{"formula": "Si2Ta2W", "sg": "P4/mbm", "xc": "r2SCAN+SOC", "DOS within ~0.4 eV of EF [states/eV per atom]": 0.512}
{"formula": "Ni2SiSr", "sg": "Pmmn", "case": "neutral antisite silicon on the nickel sublattice, calculated in a cell of 32 atoms", "xc": "WC", "DOS within ~0.4 eV of EF [states/eV per atom]": 0.505}